Computed values

At the r2SCAN50 level, As1 H2 K2 P1 (P1) (remark: doubtful: it includes the strain energy of another functional's geometry) shows a mixing enthalpy with respect to P1 KPH and P1 KAsH of 3.907 meV atom⁻¹.